Crystal  Space group  System  Method  Remark  Highest stable charge [e]  Lowest stable charge [e]
4H-SiC  P63mc  interstitial O  r2SCAN with HSE06 band edges  a further charge may be stable; a lower state may be missing  0.00  -2
B-Nb2O5  C2/c  W on Nb's site  DD-RSH-CAM  a lower state may be missing; a further charge may be stable  1  -1